gas-phase dissociative electron attachment e⁻ + Rh(iPr-amd)(C2H4) → Rh(C2H4)⁻ + iPr-amd, iPr-amd: N,N'-diisopropylacetamidinato by PBE0-D3(BJ)//ωB97X-D3(BJ) (remark: not checked against measurements) → 0 K thermochemical threshold energy 2.65 eV
quartz-type GeO2, Au(i) center, in the lowest-energy configuration along its migration path by PBEsol (remark: a rival form or path lies close; not checked against measurements) → trace of the relaxation volume tensor for q = +1, EF at the VBM 19.7 Å^3, relaxation volume in charge state +1 with the Fermi level at the conduction band minimum 24.7 Å^3